r2SCAN+rVV10 gives Pnnm RuSb2(010)/Fm-3m CaF2(111) a work of separation of 0.269 J/m^2, a minimum distance across the interface d_min of 3.25 Å and a dipole potential step across the interface of 0.0446 eV.

r2SCAN+rVV10 with HSE06 band edges gives PtSe2 on PtSeTe a barrier height for electrons going from PtSeTe to PtSe2 of -0.245 eV.

HSE06 + spin-orbit coupling gives the In0.6875Ga0.3125As0.625P0.375/InAlAs (6.25% In) interface on InP(001) a barrier height for electrons going from In0.6875Ga0.3125As0.625P0.375 to In0.0625Al0.9375As of 0.618 eV, a barrier height for holes going from In0.6875Ga0.3125As0.625P0.375 to In0.0625Al0.9375As of 0.205 eV, a calculated bandgap of In0.6875Ga0.3125As0.625P0.375 of 0.836 eV and a calculated bandgap of In0.0625Al0.9375As of 1.66 eV.

r2SCAN+rVV10 with HSE06 band edges predicts that a R-3m RbErO2(0001)/I4_1/amd ZrSiO4(100) junction (remark: 4f levels left out) has a barrier height for holes going from RbErO2 to ZrSiO4 of 5.22 eV and a barrier height for electrons going from ZrSiO4 to RbErO2 of 3.82 eV.

r2SCAN+rVV10 predicts that Fm-3m Ag(100)/P2_1/c LaVO4(010), fit 3 has a minimum distance across the interface d_min of 2.39 Å and a dipole potential step across the interface of 0.362 eV.

r2SCAN+rVV10 predicts that I4/mmm Ba2SnO4(001)/Fm-3m PbS(100) has a work of separation of 0.883 J/m^2, a minimum distance across the interface d_min of 2.69 Å and a dipole potential step across the interface of -2.06 eV.

a dielectric-dependent hybrid + spin-orbit coupling predicts that the β-AlIn0.25Ga0.75O3/β-Ga2O3 interface on β-AlIn0.25Ga0.75O3(001) (remark: this method failed a lab check: barrier for holes) has a barrier height for holes going from β-AlIn0.25Ga0.75O3 to β-Ga2O3 of -0.135 eV.

r2SCAN+rVV10 gives the Zn(0001)–1L-phosphorene interface a Wad (unrelaxed) of 0.539 J/m^2, an interface distance d of 2.96 Å, a contact work function of 4.33 eV and a shift of the vacuum level caused by the 2D overlayer of 0.0370 eV.

r2SCAN+rVV10 predicts that a HfNBr/MoSe2 van der Waals heterostructure has an areal binding energy of 15.3 meV/Å^2, an interlayer separation of 3.56 Å and an interlayer dipole step of -0.0758 eV.

r²SCAN gives BaZr(BO3)2 (R-3c) an in-plane strain for the best simple epitaxial match to the germanium (001) substrate of 9.7 %.

r2SCAN+rVV10 with HSE06 band edges predicts that P6/mmm SrPd5(0001) on F-43m AlP(110) (remark: this method failed a lab check: a barrier's change between two metals on one substrate) has a ΦBn of 0.929 eV and a ΦBp of 1.34 eV.

r2SCAN+rVV10 gives double-layer Mg3Si4O10(OH)2 (remark: this method failed a lab check: normal stiffness) a normal stiffness per unit area of 76.6 GPa/nm.

r2SCAN+rVV10 with HSE06 band edges gives P4/mbm V3B2(100) on I-42d CuBSe2(110) (remark: this method failed a lab check: a barrier's change between two metals on one substrate) a ΦBn of 1.80 eV and a ΦBp of 0.541 eV.

r2SCAN+rVV10 with HSE06 band edges gives R-3m Bi(0001) on P6_3/mmc K3Sb(0001) (remark: this method failed a lab check: a barrier's change between two metals on one substrate) a ΦBn of 0.613 eV and a ΦBp of 0.255 eV.

r2SCAN+rVV10 predicts that Cr(110) in contact with orthorhombic perovskite-type CaTiO3(100) (remark: this method failed a lab check: a work of adhesion's change between two substrates) has a contact angle of 111 °.

r2SCAN+rVV10 with HSE06 band edges gives a Cm ScAl3N4(010) [wurtzite (11-20)]/Cmcm CsCuO(110) junction a barrier height for holes going from ScAl3N4 to CsCuO of -2.05 eV and a barrier height for electrons going from CsCuO to ScAl3N4 of 0.806 eV.

r2SCAN+rVV10 predicts that R-3m Bi2GeTe4(0001) on Fd-3m Si(111), fit 3 has a minimum distance across the interface d_min of 2.61 Å.

r2SCAN+rVV10 with HSE06 band edges predicts that a WSe2/Mo0.5W0.5Se2 van der Waals heterostructure has a barrier height for electrons going from Mo0.5W0.5Se2 to WSe2 of 0.152 eV.

r2SCAN with HSE06 band edges predicts that the CaSi/Si(111) contact has a ΦBn of 0.678 eV and a ΦBp of 0.441 eV.

r2SCAN+rVV10 predicts that R-3m CuInO2(01-12)/Pnma Mg2SiO4(100) has a work of separation of 1.29 J/m^2, a minimum distance across the interface d_min of 1.91 Å and a dipole potential step across the interface of 1.21 eV.

r2SCAN+rVV10 with HSE06 band edges gives ZrS3 on WTeSe (remark: this method failed a lab check: barrier for holes) a barrier height for holes going from WTeSe to ZrS3 of 1.18 eV.

r2SCAN+rVV10 with HSE06 band edges gives P-4m2 Ga2AsP(112) [zincblende (110)] on R-3c LaAlO3(10-14) a barrier height for holes going from Ga2AsP to LaAlO3 of 3.79 eV and a barrier height for electrons going from LaAlO3 to Ga2AsP of 0.306 eV.

r2SCAN+rVV10 with HSE06 band edges predicts that a Pnnm In4Se3(010)/Fm-3m LiF(100) junction has a barrier height for holes going from In4Se3 to LiF of 4.99 eV and a barrier height for electrons going from LiF to In4Se3 of -6.24 eV.

HSE06 + spin-orbit coupling predicts that the Ge/In0.3125Al0.6875As0.9375P0.0625 interface on GaAs(110) has a barrier height for holes going from Ge to In0.3125Al0.6875As0.9375P0.0625 of 0.862 eV, a calculated bandgap of Ge of 0.711 eV and a calculated bandgap of In0.3125Al0.6875As0.9375P0.0625 of 1.60 eV.

r2SCAN+rVV10 with HSE06 band edges predicts that a F-43m YPtSb(100)/P6_3/mmc InGaO3(10-12) junction has a barrier height for holes going from YPtSb to InGaO3 of 3.89 eV and a barrier height for electrons going from InGaO3 to YPtSb of 1.24 eV.

r2SCAN+rVV10 with HSE06 band edges gives Pm-3m YMg(100) on P-4m2 AlInAs2(100) [zincblende (110)], fit 2 (remark: this method failed a lab check: a barrier's change between two metals on one substrate) a ΦBn of 0.528 eV and a ΦBp of 0.870 eV.

r2SCAN+rVV10 with HSE06 band edges gives a P2_1/c XeF4(10-2)/Pm-3m BaSnO3(110) junction a barrier height for holes going from XeF4 to BaSnO3 of -0.535 eV and a barrier height for electrons going from BaSnO3 to XeF4 of 1.53 eV.

r2SCAN+rVV10 gives Fm-3m Au(110)/R-3m NaHF2(01-12) (remark: this method failed a lab check: work of separation) a work of separation of 0.340 J/m^2.

r2SCAN+rVV10 predicts that P4_12_12 MgAs4(101)/Fd-3m Ge(100), fit 2 has a work of separation of 0.949 J/m^2, a minimum distance across the interface d_min of 2.48 Å and a dipole potential step across the interface of -0.255 eV.

r2SCAN+rVV10 gives R3m MoS2(0001)/P4_2/mbc PdSe(001) a work of separation of 0.564 J/m^2, a minimum distance across the interface d_min of 2.44 Å and a dipole potential step across the interface of -0.458 eV.

r2SCAN+rVV10 predicts that P6_3/mmc NiSb(10-10)/P4_2/nmc ZrO2(001) has a minimum distance across the interface d_min of 2.34 Å and a dipole potential step across the interface of 0.125 eV.

r2SCAN+rVV10 predicts that R-3c Ga2O3(0001)/P6_3mc CdSe(0001)A has a work of separation of 0.996 J/m^2, a minimum distance across the interface d_min of 2.34 Å and a dipole potential step across the interface of 0.345 eV.